Q: What does r²SCAN give for a (110)-oriented Nb$_{2}$IrPd surface in P4/mmm, no. 123 (6.0 Å thick)?
A: The work function is 4.2 eV.

Q: What does vdW-DF-C09 give for a neutral P-on-Al antisite (site 1 of 6) in Al3NP2 in P3m1 (48-atom cell) (remark: doubtful)?
A: The net spin moment of the cell is 0.115 μB and the largest spin moment on one atom is 0.036 μB.

Task: estimate the PBEsol result for Ca$_{6}$Cu$_{14}$MgZn$_{2}$Ag in R3m, no. 160.
Answer: volume 16 Å³ per atom

Q: What does r²SCAN give for YGaGe in P3m1, no. 156?
A: The formation energy is -0.7 eV per atom.

Task: estimate the r²SCAN result for FrAsH in C2/m, no. 12.
Answer: lattice constant a 12.37 Å, lattice constant b 5.808 Å and lattice constant c 5.218 Å

Task: estimate the HSE06 result for a (110)-oriented Ti$_{4}$RhAg surface in P4/mmm, no. 123 (4.2 Å thick).
Answer: calculated band gap 0.0 eV

Q: What does PET-OMat-S (machine-learned potential) give for the (11-20) surface of Ta3C2 in R-3m (7.8 Å film)?
A: The surface energy is 3.2 J/m².

Task: estimate the r²SCAN result for Lu on the Bi site ($\mathrm{Lu_{Bi}}$) in Bi$_{2}$Si$_{3}$O$_{9}$ in P6$_{3}$/m, no. 176 (substituted fraction x = 1/4).
Answer: substitution energy -5.7 eV

Task: estimate the PBEsol result for a (100)-oriented Ni$_{5}$Al$_{3}$ surface in Pbam, no. 55 (4.9 Å thick).
Answer: surface energy 2.4 J/m²

Q: What does r²SCAN give for Sc substituting for Ba (site 2 of 2) in BaTiO3 in C2221 (1 in 6) (remark: doubtful)?
A: The substitution energy is 1.0 eV.

Q: What does PBEsol give for a (010)-oriented PtNi$_{3}$Si$_{4}$ surface in P2$_{1}$/m, no. 11 (8.5 Å thick)?
A: The surface energy is 1.9 J/m².

Task: estimate the HSE06 result for Be on the Li site ($\mathrm{Be_{Li}}$) in Li$_{2}$O in Fm-3m, no. 225 (substituted fraction x = 1/32) (remark: doubtful).
Answer: substitution energy 3.1 eV

Task: estimate the r²SCAN+SOC result for a (001)-oriented SbP$_{5}$ surface in P2$_{1}$/m, no. 11 (16.3 Å thick).
Answer: work function 4.8 eV

Task: estimate the WC result for a neutral Ni vacancy (site 2 of 2) in LiNiF3 in R-3 (40-atom cell, from the pure elements) (remark: doubtful: it includes the strain energy of another functional's geometry).
Answer: formation energy 2.5 eV

Q: What does r²SCAN give for a (0001) film of Ir$_{2}$In$_{3}$ (thickness ~11 Å, Ga replacing the outermost In atoms)?
A: The work function is 5.0 eV.

Q: What does r²SCAN give for a neutral Cu interstitial defect ($\mathrm{Cu_{i}}$) in NbMo$_{3}$SSe$_{7}$ in P3m1, no. 156 (periodic cell with 36 atoms)?
A: The density of states within about 0.4 eV of the Fermi level is 0.267 states/eV per atom.